Calculated properties

vacant O site at the 180° domain wall lying in the (100) plane of the polar o-phase (Pca2₁) of HfO2, with the tetragonal pattern reversed and the polar layers in register, charge 0, defect at (0.25, 0.75, 0.25) of the non-polar parent's cell, 3-fold O site, one defect per 51 Å² of wall | PBEsol on r²SCAN+rVV10 geometries (remark: not checked against measurements; the wall slides freely from some places) | E_bind (defect–wall, positive when attractive) 0.326 eV
Nb_Ti substitutional defect at the 180° DW on (100) in tetragonal PbTiO3, a and b constrained to SrTiO3 substrate values, total defect charge q = +1, defect at x, y, z = (0.5, 0.5, 0.5) in the non-polar parent phase cell, one per 65 Å² of wall area | r²SCAN+rVV10 (remark: not checked against measurements; uncorrected for its images' field, which can attract the wall) | E_bind (defect–wall, positive when attractive) 0.029 eV | magnitude of ΔE between the domains on either side of the wall 0.000 eV
Si in place of Hf at the 180° domain wall on (010) in polar orthorhombic (Pca21) HfO2, with the tetragonal pattern kept and the polar layers in register, charge 0, defect at (0, 0, 0) of the non-polar parent's cell, one defect per 53 Å² of wall | r²SCAN on r²SCAN+rVV10 geometries (remark: not checked against measurements; the wall slides freely from some places; the wall is held partway through a step, so it depends on the defects' spacing) | E_bind (defect–wall, positive when attractive) 0.898 eV
La_Hf + V_O complex at the (100)-plane 180° domain wall in Pca2₁ orthorhombic HfO2, with the tetragonal pattern reversed and the polar layers in register, charge +1, defect at (0, 0, 0) and (0.25, -0.25, 0.25) of the non-polar parent's cell, 3-fold O site, one defect per 51 Å² of wall | LDA on r²SCAN+rVV10 geometries (remark: not checked against measurements; the defect's form is only metastable; the wall slides freely from some places; uncorrected for its images' field, which can attract the wall) | E_bind (defect–wall, positive when attractive) 1.337 eV
Mn in place of Al at the 180° domain wall on (10-10) in wurtzite AlN, the zigzag inversion boundary IDB*, charge -1, one defect per 93 Å² of wall | HSE06 on r²SCAN+rVV10 geometries (remark: not checked against measurements; uncorrected for its images' field, which can attract the wall) | E_bind (defect–wall, positive when attractive) 0.046 eV | magnitude of ΔE between the domains on either side of the wall 0.000 eV
substitutional Hf_Zr defect at the (110) 180° domain wall of Pca2_1 Hf0.5Zr0.5O2, with the tetragonal pattern reversed and the polar layers in register, cations ordered in planes that alternate along c, charge 0, defect at (0, 0.5, 0.5) of the non-polar parent's cell, one defect per 74 Å² of wall | HSE06 on r²SCAN+rVV10 geometries (remark: not checked against measurements) | E_bind (defect–wall, positive when attractive) 0.006 eV | magnitude of ΔE between the domains on either side of the wall 0.002 eV
H⁺ bound to O at the 180° (010) domain wall in orthorhombic Pca2_1 Hf0.5Zr0.5O2, with the tetragonal pattern reversed and the polar layers in register, which is locally Pbca, cations ordered in planes that alternate along c, charge +1, defect at (0.25, 0.75, 0.25) of the non-polar parent's cell, 3-fold O site, one defect per 53 Å² of wall | r²SCAN on r²SCAN+rVV10 geometries (remark: not checked against measurements; uncorrected for its images' field, which can attract the wall) | E_bind (defect–wall, positive when attractive) 0.019 eV | magnitude of ΔE between the domains on either side of the wall 0.001 eV
Y_Zr + V_O complex at the (010)-plane 180° domain wall in Pca2₁ orthorhombic ZrO2, wall conserving the tetragonal pattern and polar-layer registry, q = +1 complex involving a 3-coordinate O site, at (0, 0, 0) and (0.25, -0.25, 0.25) in the paraelectric parent cell, one per 54 Å² of wall | HSE06 on r²SCAN+rVV10 geometries (remark: not checked against measurements; the defect's form is only metastable; the wall slides freely from some places; uncorrected for its images' field, which can attract the wall) | E_bind (defect–wall, positive when attractive) 0.409 eV
substitutional N_O defect at the (010) 180° domain wall of Pca2_1 HfO2, tetragonal mode preserved across the wall, polar layers in registry, charge state -1, defect at (0.25, 0.75, 0.25) in the nonpolar parent cell, 3-fold coordinated O site, one defect per 106 Å² of wall | HSE06 on r²SCAN+rVV10 geometries (remark: not checked against measurements; uncorrected for its images' field, which can attract the wall) | E_bind (defect–wall, positive when attractive) 0.156 eV | magnitude of ΔE between the domains on either side of the wall 0.003 eV
wurtzite AlN with a nitrogen vacancy at a 180° domain wall on the (21-30) plane, IDB* with kinks 2.5 u.c. apart, migration step = shift of the existing kinks, q = +3, A_wall = 82 Å² per defect | LDA on r²SCAN+rVV10 geometries (remark: not checked against measurements; one structure has almost no gap; uncorrected for its images' field, which can attract the wall) | E_bind (defect–wall, positive when attractive) 0.520 eV | magnitude of ΔE between the domains on either side of the wall 0.000 eV
Mn in place of Ti paired with a vacancy of O at the 180° domain wall on (100) in tetragonal PbTiO3, with a and b clamped to SrTiO3, charge 0, defect at (0.5, 0.5, 0.5) and (0.5, 0.5, 0) of the non-polar parent's cell, one defect per 65 Å² of wall | PBEsol on r²SCAN+rVV10 geometries (remark: not checked against measurements; the defect partly reverses its neighbours; the wall slides freely from some places; the wall is held partway through a step, so it depends on the defects' spacing) | E_bind (defect–wall, positive when attractive) 0.094 eV
substitutional Al_Hf defect at the (110) 180° domain wall of Pca2_1 Hf0.5Zr0.5O2, with the tetragonal pattern reversed and the polar layers in register, cations ordered in planes that alternate along c, charge -1, defect at (0.5, 0.5, 0) of the non-polar parent's cell, one defect per 74 Å² of wall | PBEsol on r²SCAN+rVV10 geometries (remark: not checked against measurements; uncorrected for its images' field, which can attract the wall) | E_bind (defect–wall, positive when attractive) 0.145 eV | magnitude of ΔE between the domains on either side of the wall 0.001 eV
vacancy of O at the head-to-tail 90° domain wall on (101) in tetragonal PbTiO3, q = +2, defect at (x, y, z) = (0.5, 0.5, 0) in the nonpolar parent cell, 1 defect/89 Å² of DW | HSE06 on r²SCAN+rVV10 geometries (remark: not checked against measurements; the periodic cell distorts the wall's potential step; uncorrected for its images' field, which can attract the wall) | E_bind (defect–wall, positive when attractive) 0.182 eV | magnitude of ΔE between the domains on either side of the wall 0.311 eV
Nb in place of Li at the 180° domain wall on (11-20) in R3c LiNbO3, the Y wall, charge +4, defect at (0.25, 0.25, 0.25) of the non-polar parent's rhombohedral cell, one defect per 82 Å² of wall | r²SCAN on r²SCAN+rVV10 geometries (remark: not checked against measurements; a deeper place may be missing; uncorrected for its images' field, which can attract the wall) | E_bind (defect–wall, positive when attractive) 0.080 eV
wurtzite AlN with Mg replacing Al at the 180° domain wall on (10-10), IDB* zigzag inversion boundary, net charge -1 on the defect, defect density on the wall 1 per 185 Å² | LDA on r²SCAN+rVV10 geometries (remark: not checked against measurements; uncorrected for its images' field, which can attract the wall) | E_bind (defect–wall, positive when attractive) 0.090 eV | magnitude of ΔE between the domains on either side of the wall 0.000 eV
substitutional Ti_Zr defect at the (010) 180° domain wall of Pca2_1 ZrO2, opposite tetragonal-mode signs in the two domains, no polar-layer offset (locally Pbca), q = 0, defect at nonpolar parent coordinates (0, 0, 0), 54 Å² of DW per defect | PBEsol on r²SCAN+rVV10 geometries (remark: not checked against measurements) | E_bind (defect–wall, positive when attractive) -0.002 eV | magnitude of ΔE between the domains on either side of the wall 0.000 eV
wurtzite AlN with Sc replacing Al at the 180° domain wall on (10-10), IDB* zigzag inversion boundary, net charge 0 on the defect, defect density on the wall 1 per 93 Å² | HSE06 on r²SCAN+rVV10 geometries (remark: not checked against measurements) | E_bind (defect–wall, positive when attractive) 0.080 eV | magnitude of ΔE between the domains on either side of the wall 0.000 eV
substitutional H_O defect at the (100) 180° domain wall of Pca2_1 HfO2, with the tetragonal pattern reversed and the polar layers in register, charge +1, defect at (0.25, 0.75, 0.25) of the non-polar parent's cell, 3-fold O site, one defect per 51 Å² of wall | PBEsol on r²SCAN+rVV10 geometries (remark: not checked against measurements; the wall slides freely from some places; uncorrected for its images' field, which can attract the wall) | E_bind (defect–wall, positive when attractive) 0.391 eV
substitutional Ti_Hf defect at the (010) 180° domain wall of Pca2_1 HfO2, unflipped tetragonal distortion, zero polar-layer shift across the wall, q = 0, defect at x = 0, y = 0, z = 0 of the nonpolar parent cell, areal density 1/(53 Å²) on the wall | r²SCAN+rVV10 (remark: not checked against measurements) | E_bind (defect–wall, positive when attractive) 0.267 eV | magnitude of ΔE between the domains on either side of the wall 0.001 eV